{"compound": "TlAg2Ba", "space_group": "Pmma", "method": "PBEsol", "magnetic moment per atom [μ_B/atom]": 0.0}
{"compound": "ZrGaAl2", "space_group": "I4/mmm", "method": "r2SCAN", "electrical resistivity of a square nanowire 8 nm wide at 300 K (r2SCAN) [μΩ cm]": 27.2}